Within r2SCAN-D4//ωB97X-D3(BJ), the gas-phase dissociative ionization e⁻ + W(CO)5(PMe3) → W(CO)5⁺ + PMe3 + 2 e⁻ (remark: not checked against measurements) is found to have a thermochemical threshold E_th(0 K) of 10.82 eV.
Within CCSD(T)//ωB97X-D3(BJ), dissociative electron attachment to gas-phase ReO2F3 yielding O⁻ and ReOF3 (remark: not checked against measurements; some of this molecule's thresholds have a large triples correction) is found to have a thermochemical threshold E_th(0 K) of 4.40 eV.
Within ωB97M-V//ωB97X-D3(BJ), the gas-phase ion-pair formation e⁻ + SeH(NEt2) → Se(NEt2)⁺ + H⁻ + e⁻ (remark: not checked against measurements) is found to have a thermochemical threshold E_th(0 K) of 9.45 eV.
Within B2GP-PLYP-D3(BJ)//ωB97X-D3(BJ), the gas-phase dissociative ionization e⁻ + As(NEtMe)2(OH) → As(NEtMe)2 + OH⁺ + 2 e⁻ (remark: not checked against measurements) is found to have a thermochemical threshold E_th(0 K) of 16.56 eV.
Within CCSD(T)//ωB97X-D3(BJ), the gas-phase dissociative electron attachment e⁻ + SnMe3(SMe) → SnMe3 + SMe⁻ (remark: not checked against measurements) is found to have a thermochemical threshold E_th(0 K) of 1.33 eV.
the gas-phase dissociative ionization e⁻ + C2F5CH=CH2 → CF3CF2CHCH⁺ (rearranged) + H + 2 e⁻ (parent molecule: 3,3,4,4,4-pentafluoro-1-butene) was studied in CCSD(T)//ωB97X-D3(BJ), where its thermochemical threshold E_th(0 K) equals 13.31 eV.
the gas-phase dissociative electron attachment e⁻ + BMe2(NiPr2) → BMe2⁻ + NiPr2 was studied in PBE0-D3(BJ)//ωB97X-D3(BJ) (remark: not checked against measurements), where its thermochemical threshold E_th(0 K) equals 5.02 eV.
Within r2SCAN-D4//ωB97X-D3(BJ), the gas-phase dissociative ionization e⁻ + Hf(OMe)4(SMe2) → Hf(OMe)3(SMe2) + OCH3⁺ (rearranged) + 2 e⁻ (remark: not checked against measurements) is found to have a thermochemical threshold E_th(0 K) of 12.30 eV.